First-principles data

SrCaGa2 [Amm2], (110) surface, 9.1 Å film
functional: r2SCAN
mean density of states in a window of roughly ±0.2 eV centred on E_F: 0.591 states/eV per atom